Simulation summary

trigonal BiLaO6Ti [P312] by DFT (r2SCAN) -> computed E_gap 2.3 eV
rhombohedral BY [R-3m] by rev-vdW-DF2 -> computed E_gap 0.0 eV
trigonal MgTe [P-3m1] by evGW0@PBEsol -> computed E_gap 3.3 eV [experimental value: MgTe (phase not stated): band gap 3.49 eV]
trigonal CdS2SeSn2 [P3m1], on the lattice of Pb2CdS2Se by HSE12 -> computed E_gap 0.9 eV